diamond cubic Si (space group Fd-3m), C on Si's site next to interstitial F, charge +1, C1 but nearly Cs symmetry
functional: HSE06 at r²SCAN's lattice
mean F–Si distance over 2 neighbors of the defect F atom in a 64-site cell with one k-point: 1.760 angstrom
mean C–Si distance over 2 neighbors of the defect C atom in a 64-site cell with one k-point: 1.967 angstrom